Simulation summary

Formula	Symmetry	System	Method	Substitution energy E_sub [eV]
monoclinic La2Ag2Al3	C2/m	Si_Al (5-fold site), on 1 of 12 sublattice sites	r²SCAN	-0.19